Simulation summary

With DFT-r2SCAN, we obtain for the 121Sb Mössbauer spectrum of Au3ZnSb2 (I4/mmm) an isomer shift against InSb (Sb) of -1.57 mm/s, a quadrupole coupling (Sb) of 1.69 mm/s, a field gradient Vzz (Sb) of -3.86 ×10²¹ V/m² and a field gradient's asymmetry (Sb) of 0.00.

Calculations on phe-beryllium phosphorus nitride with r²SCAN shifted to the HSE06 gap yield an onset of direct absorption at 1 per μm of 6.28 eV, a calculated onset above band gap of 0.69 eV, an onset of direct absorption at 10 per μm of 6.80 eV, a direct absorption at 589 nm of 0.00 per μm and an efficiency of an ideal solar cell 0.5 μm thick by direct absorption of 0.0 %.